Computed values

With r2SCAN, we obtain for Y₄RhPd₃ [Pmm2] a per-atom electron population of the occupied Y(4d) states of 1.9, a centre of gravity of the occupied Y 4d states with respect to the Fermi energy of -2.26 eV, a per-atom electron population of the occupied Rh(4d) states of 8.5, a centre of gravity of the occupied Rh 4d states with respect to the Fermi energy of -2.21 eV, a per-atom electron population of the occupied Pd(4d) states of 9.3 and a centre of gravity of the occupied Pd 4d states with respect to the Fermi energy of -3.45 eV.

With r2SCAN, we obtain for YAg5Zn2 [Immm] a per-atom electron population of the occupied Y(4d) states of 2.3, a centre of gravity of the occupied Y 4d states with respect to the Fermi energy of -1.88 eV, a per-atom electron population of the occupied Ag(4d) states of 9.9, a centre of gravity of the occupied Ag 4d states with respect to the Fermi energy of -4.97 eV, a per-atom electron population of the occupied Zn(3d) states of 10 and a centre of gravity of the occupied Zn 3d states with respect to the Fermi energy of -7.62 eV.